1. La3SnI3 [I4132]: r²SCAN+rVV10 E_form -1.42 eV per atom
2. Sc2RhSn6 [Cmmm]: r²SCAN E_form -0.43 eV per atom
3. beta-Ti3Au [Pm-3n], no spin: r²SCAN E_form -0.39 eV per atom
4. ZrMoO4 [I41/amd]: r²SCAN+U E_form -2.90 eV per atom
5. SnVO(PO4) [P-1]: r²SCAN+U E_form -2.30 eV per atom
6. diamond-cubic germanium [Fd-3m]: r²SCAN+rVV10 E_form 0.00 eV per atom
7. Ta2Be17 [R-3m]: r²SCAN E_form -0.20 eV per atom
8. PbSb2O6-type SrSb2O6 [P-31m]: r²SCAN E_form -2.08 eV per atom
9. Tm5Co2Ag [I4/mcm]: revTPSS E_form -0.21 eV per atom
10. Y3GeN2 [P63/mmc]: r²SCAN+rVV10 E_form -1.59 eV per atom
11. dilead trioxide [P21/c]: r²SCAN+rVV10 E_form -1.15 eV per atom; vs measured: formation enthalpy = -491.7 kJ/mol (298 K)
12. SrH(OH) [P4/nmm]: r²SCAN E_form -1.49 eV per atom
13. tripotassium hexafluorogallate [Fm-3m]: r²SCAN+rVV10 E_form -3.08 eV per atom
14. Fe9Ti7O24 [P1]: r²SCAN+U E_form -2.47 eV per atom
15. Hf3ZrO8 [I-42m]: r²SCAN E_form -3.74 eV per atom
16. Ca3(BO3)As [P63/mmc]: r²SCAN E_form -2.63 eV per atom
17. KLiBaZnF6 [F-43m]: r²SCAN E_form -3.32 eV per atom
18. GdYAl [Pnma]: r²SCAN E_form -0.33 eV per atom
19. HfTi5N4 [C2/m]: r²SCAN E_form -1.60 eV per atom
20. CuHg2GaS4 [I-42m]: HSE06 E_form -0.47 eV per atom
21. Ca3Pd4Si4 [Immm]: r²SCAN E_form -0.81 eV per atom
22. NaPrTe2 [R-3m]: r²SCAN+rVV10 E_form -1.58 eV per atom
23. Y3Co3Ru [Cmcm]: r²SCAN E_form -0.15 eV per atom
24. CaScMn4Si4 [P4/mmm]: r²SCAN E_form -0.49 eV per atom